At the HISS level, Pb8Se5S (space group #12) (remark: doubtful: it includes the strain energy of another functional's geometry) shows a ΔE_mix vs. R-3m Pb4S3 and R-3m Pb4Se3 of 0.113 meV/atom.